α-cristobalite SiO2(101) with 4.9 single silanols per nm², Al atom (in AlClHO; bonded to O and Cl, and to 2 O of the surface) of the adsorbed product of the step O-AlCl2* + H2O → O-AlCl(OH)* + HCl (earlier: AlCl3 monomer binds at O-H and loses Cl as HCl), coverage 0.61 per nm²
functional: PBEsol ΔSCF on r2SCAN+rVV10 geometries
remark: not checked against measurements; the product may have lower forms
aluminum 2p3/2 core-electron binding energy shift (ΔCEBE) from Al bonded to 3 Cl in gaseous AlCl3: -1.90 eV